DFT results

crystal & symmetry & case & theory & remark & ω$_{max}$(Γ) [cm^-1] \\
\hline
Al4PAs3 & P-4m2 & - & GGA-PBEsol & without LO-TO splitting & 426 \\
L12 TiPd$_{3}$ & #221 & -1% (001) biaxial strain & GGA-PBEsol & without LO-TO splitting & 227 \\
Ce2O2Te & P-3m1 & - & MACE-MPA-0 (machine-learned potential) & without LO-TO splitting & 330 \\
AuAsSe & #8 & at the lattice parameters of AuAsTe & HSE06+D3(BJ) & without LO-TO splitting & 276 \\
Hf$_{2}$RuN & #71 & - & r²SCAN & without LO-TO splitting & 675 \\
MgPd5 & Cmmm & - & r²SCAN & without LO-TO splitting & 259 \\
indium(I) selenide & #164 & -1% (11-20) biaxial strain & HSEsol & without LO-TO splitting & 134 \\
RhSn$_{2}$ & #225 & - & vdW-DF-cx & without LO-TO splitting & 163 \\